{"compound": "β-Si3N4(0001) covered with NH2 (6.0 nm⁻²) and NH (6.0 nm⁻²)", "system": "band of the rock of NH2 bonded to Si (mixed with the Si-N stretch of NH2 bonded to Si; motion of the slab's own bonds; the lower in wavenumber of 2 such; one mode per cell) at the reacting site after the step N-H* + HfBr4 → N-HfBr3* + HBr, lateral cell size 1.5 nm²", "method": "DFT-PBEsol", "remark": "not checked against measurements; the product may have lower forms; less sure, as it couples to atoms that were held", "IIR per cell (E ⊥ surface) [km/mol]": 4.2}
{"compound": "hydroxylated monoclinic HfO2(-111) with terminal and bridging OH densities of 2.3 and 2.3 nm⁻² respectively", "system": "band of the O-H stretch of hydrogen-bonded OH bonded to two Hf (one mode per cell) at the reacting site before the step O-H* + RuCp2 → O-Ru(C5H5)* + CpH, lateral cell size 1.3 nm²", "method": "DFT-PBEsol", "remark": "not checked against measurements; rough, from few k-points", "infrared intensity per cell, sum of the two in-plane polarizations [km/mol]": 2400}
{"compound": "OH-terminated α-cristobalite SiO2(101) with 4.9 single Si-OH groups per nm²", "system": "band of the bend of CH bonded to two C and Hf (the 2nd highest in wavenumber of 6 such; 2 modes per cell) at the reacting site after the step O-H* + HfCp2Me2 → O-Hf(C5H5)2Me* + CH4, lateral cell size 1.6 nm²", "method": "rev-vdW-DF2", "remark": "not checked against measurements; the product may have lower forms", "IIR per cell (E ⊥ surface) [km/mol]": 0.2}
{"compound": "otherwise H-covered Si(110)", "system": "band of the bend of SiH bonded to three Si (4 modes per cell) at the reacting site after the step AsH3(g) → AsH2* + H* (at two bonded surface atoms (bare Ge and bare Ge)), 1.3 nm² cell", "method": "rev-vdW-DF2", "remark": "not checked against measurements; the product may have lower forms", "IIR per cell (E ⊥ surface) [km/mol]": 0.2}
{"compound": "a-InGaZnO4 with 6.9 surface OH sites per nm²", "system": "band of the scissor of SiH2 bonded to two O (mixed with the Si-O stretch of O bonded to Ga and Si; one mode per cell) at the reacting site after the step O-SiH3* + H2O → O-SiH2(OH)* + H2 (earlier: SiH3(NiPr2) binds at O-H and loses NiPr2 as HNiPr2), lateral cell size 1.2 nm²", "method": "DFT-PBEsol", "remark": "not checked against measurements; one small patch, and a learned potential made the glass; the product may have lower forms; rough, from few k-points", "infrared intensity per cell, sum of the two in-plane polarizations [km/mol]": 420}
{"compound": "bare Ir(111)", "system": "band of the rock of CH3 bonded to N (the 3rd highest in wavenumber of 3 such; one mode per cell) at the reacting site after the step SiMe3* → SiMe2* + Me* (earlier: SiMe3(NMe2) dissociates at its bond to NMe2), 1.0 nm² cell", "method": "DFT-PBEsol", "remark": "not checked against measurements; the product may have lower forms", "IIR per cell (E ⊥ surface) [km/mol]": 0.0}
{"compound": "hydroxylated α-Al2O3(0001) surface with 15.3 bridging OH groups per nm²", "system": "band of the scissor of CH2 bonded to two C (one mode per cell) at the reacting site after the step O-H* + Ru(EtCp)2 → O-Ru(EtCp)* + EtCpH, lateral cell size 1.4 nm²", "method": "DFT-PBEsol", "remark": "not checked against measurements; the product may have lower forms; rough, from few k-points", "infrared intensity per cell, sum of the two in-plane polarizations [km/mol]": 4.3}
{"compound": "clean Ru(0001)", "system": "band of the symmetric C-H stretch of CH2 bonded to C and three Ru (one mode per cell) at the reacting site after the step ZnEt* → Zn* + Et* (earlier: ZnEt2 dissociates at its bond to Et), lateral cell size 1.0 nm²", "method": "DFT-PBEsol", "remark": "not checked against measurements; the product may have lower forms", "IIR per cell (E ⊥ surface) [km/mol]": 1.0}
{"compound": "AlN(10-10) slab with a single H adsorbed on every top-layer N and a single OH on every top-layer Al", "system": "band of the antisymmetric Mo-O stretch of O bonded to Mo (mixed with the bend of NH bonded to three Al; one mode per cell) at the reacting site after the step O-H* + MoO2Cl2 → O-MoO2Cl* + HCl, lateral cell size 0.9 nm²", "method": "DFT-PBEsol", "remark": "not checked against measurements; the product may have lower forms", "IIR per cell (E ⊥ surface) [km/mol]": 130}